Calculated properties

Compound  Case  Method  Remark  Result
rearranged form of amorphous HfO2 with F, then modified (O replaced by 2 F: 0.8 per nm²)  recoil ejection of HfF from the surface, kick along the outward normal to the group HfF as a whole, which has 2 Hf-O and 5 Hf-F bonds to the surface and whose Hf lies 1.77 Å below the highest atom, 1.19 nm² cell at 0 K  RPBE on r2SCAN geometries  not checked against measurements; a learned potential made the glass  unrelaxed removal energy of neutral HfF (all atoms fixed) 17.99 eV
Cl/Si(100) at a coverage of 8.5 nm⁻² (substrate initially bare with p(2×2) buckled dimers)  recoil ejection of SiCl2 from the surface, kick along the outward normal to the group SiCl2 as a whole, which has 2 Si-Si bonds to the surface and whose Si lies 3.57 Å below the highest atom, 1.18 nm² cell at 0 K  HSE06 on r2SCAN geometries  the same calculation in r2SCAN missed its lab check on differences between elements' cohesive energies  unrelaxed removal energy of neutral SiCl2 (all atoms fixed) 3.56 eV